First-principles data

* Ba6RhN2Cl3 (C2/m): r2SCAN+rVV10 mean electron mass 1.90 electron masses
* TiV4 (P42/mnm): r²SCAN volume 14.3 Å³ per atom
* Ca2AuAs2 (C2/m): r²SCAN energy of formation -1.01 eV per atom
* Ba2Pt5P (I4mm): r²SCAN volume 22.3 Å³ per atom
* SrFe2(PO4)2·2H2O (C2/m): r2SCAN+U electrons per atom (filled shells, O 2p) 5.1, band centre from the valence band top (filled shells, O 2p) -4.66 eV
* Hf3Zr3FeGa2 (P-62m): r²SCAN plasma frequency 3.08 eV, rms Fermi velocity 2.76 ×10⁵ m/s, resistivity times mean free path 17.3 ×10⁻¹⁶ Ω m², lowest plasma frequency 1.72 eV, highest plasma frequency 4.74 eV, resistivity times mean free path along best axis 8.73 ×10⁻¹⁶ Ω m²
* LuUO4 (R-3m): r2SCAN+U mean Bader charge (Lu) 2.26 e, mean Bader charge (U) 2.87 e, mean Bader charge (O) -1.28 e
* Np3AmO8 (R-3m): r²SCAN states at Fermi level with spin-orbit coupling 0.67 per eV per atom
* Ni7GaAs2Te2 (I4/mmm): r²SCAN calculated band gap with spin-orbit coupling 0.00 eV
* α-BaCu2Se2: r2SCAN shifted to the HSE06 gap refractive index at 589 nm (along a) 3.20, refractive index at 589 nm (along b) 3.10, refractive index at 589 nm (along c) 3.43
* Sc6IrAg5 (Immm): r²SCAN mean Bader basin volume (Sc) 11.6 Å³, mean Bader basin volume (Ir) 30.7 Å³, mean Bader basin volume (Ag) 26.3 Å³
* Sr2Y2Ge2O (I4/mmm): r²SCAN bulk modulus 60 GPa
* SnP4O12 (C2/c): r²SCAN mean Bader charge (Sn) 2.79 e, mean Bader charge (P) 3.89 e, mean Bader charge (O) -1.53 e
* MgV4O4(PO4)4 (P-1): r2SCAN+U net moment 0.07 μB per atom
* Cs2RbI3 (P-3m1): r2SCAN+rVV10 energy above hull 29 meV/atom, cohesive energy 2.87 eV/atom, density 3.77 g/cm³, formation energy with spin-orbit coupling -1.730 eV/atom
* zirconium tungstate (P213): HSE06 calculated least direct gap 5.27 eV, calculated band gap with spin-orbit coupling 5.16 eV [experiment: band gap 4.0 eV (powder)]
* La4AuZn3 (P4/mmm): r²SCAN mean Bader basin volume (La) 25.0 Å³, mean Bader basin volume (Au) 31.3 Å³, mean Bader basin volume (Zn) 27.0 Å³
* KCdPuTe3 (Cmcm): r2SCAN+rVV10 electrons per atom (filled shells, K 3p) 6.0, band centre from the valence band top (filled shells, K 3p) -14.42 eV, electrons per atom (filled shells, Cd 4d) 10, band centre from the valence band top (filled shells, Cd 4d) -8.98 eV, electrons per atom (filled shells, Pu 6d) 2.2, electrons per atom (filled shells, Pu 5f) 5.4
* Ti2GaN (P63/mmc): r²SCAN permittivity at 633 nm (ε1) 6.9, permittivity at 633 nm (ε2) 22
* Mn3Co4As (I4/mmm): r²SCAN resistivity times mean free path along worst axis 19.7 ×10⁻¹⁶ Ω m², spin polarisation of current 100 %
* MgMnPd6 (P4/mmm): r²SCAN mean Bader charge (Mg) 1.62 e, mean Bader charge (Mn) 0.98 e, mean Bader charge (Pd) -0.43 e
* NaMg4(AsO4)3 (I-42d): r²SCAN bulk modulus 122 GPa
* C8H6Cl2LiN2O5 (P-1): r2SCAN+rVV10 electron mass (at 9° from a) 50 m_e
* BaLaAu2Sb2 (P63/mmc): r2SCAN+rVV10 colour CIELAB (L*) 70, colour CIELAB (a*) -2, colour CIELAB (b*) -2, colour CIELAB (C*) 3